| Compound | System | Method | Shortest C-Ni bond length between adsorbate and surface [Å] |
|---|---|---|---|
| CO adsorbed on the clean Ni(100) surface | molecular adsorption, coverage 1.04 nm⁻² | rev-vdW-DF2 | 2.03 |